{"compound": "BaCdOS", "space_group": "P63mc", "system": "(11-20) surface, 8.3 Å film", "method": "PBEsol+D3", "theoretical smallest direct gap [eV]": 2.203}
{"compound": "Cu3CaO4", "space_group": "No. 65", "method": "r2SCAN+D3(BJ)", "largest spin moment on one atom [μB]": 0.572}
{"compound": "ZrNiCuAl", "space_group": "F-43m", "system": "Au substituting for Cu, 1 in 8", "method": "HSE06 hybrid DFT", "remark": "doubtful: it includes the strain energy of another functional's geometry", "substitution energy [eV]": 0.04}
{"compound": "V2Ta4C3", "space_group": "No. 156", "system": "neutral Ta self-interstitial, 36-atom supercell", "method": "mBEEF", "density of states within about 0.4 eV of the Fermi level [states/eV per atom]": 0.451}
{"compound": "La8Zn", "system": "(110) film, about 8 Å thick ({100} on the underlying cubic axes)", "method": "r2SCAN meta-GGA", "work function [eV]": 2.92}
{"compound": "In4CuAg", "space_group": "No. 66", "system": "neutral In vacancy (site 1 of 2), 36-site supercell, all Δμ = 0 relative to the elemental phases", "method": "GGA-PBEsol", "defect formation energy [eV]": 0.85}
{"compound": "GaPd5Mn", "space_group": "No. 123", "system": "Ag-for-Pd substitution (12-fold site), 1 in every 20 substituted", "method": "DFT-LDA", "remark": "doubtful: it includes the strain energy of another functional's geometry", "substitution energy [eV]": 0.12}
{"compound": "BaZnO2", "space_group": "Pnma", "system": "(100) surface, 9.0 Å film", "method": "r2SCAN meta-GGA", "ionization energy [eV]": 3.15}
{"compound": "TiNi2Si3", "space_group": "I4/mmm", "system": "Pd substituting for Ni (5-fold site), 1 in 16", "method": "HSE06 hybrid DFT", "density of states within about 0.4 eV of the Fermi level [states/eV per atom]": 0.318}
{"compound": "ZnFeTi4", "space_group": "No. 123", "method": "SevenNet-l3i5 (machine-learned potential)", "volume [Å³/atom]": 15.4}
{"compound": "Cr2Nb2HfN5", "space_group": "No. 160", "system": "Mo-for-Cr substitution (site 1 of 2), 1 in every 8 substituted", "method": "HSE06 hybrid DFT", "remark": "doubtful: the cells may differ in a second way, such as a distortion that only some of them made, so their differences needn't come from the stated change", "net spin moment of the cell [μB]": 16.06}
{"compound": "ZnSrSb2", "space_group": "No. 129", "system": "Y-for-Sr substitution, 1 in every 8 substituted", "method": "r2SCAN+SOC", "remark": "doubtful", "density of states within about 0.4 eV of the Fermi level [states/eV per atom]": 0.175}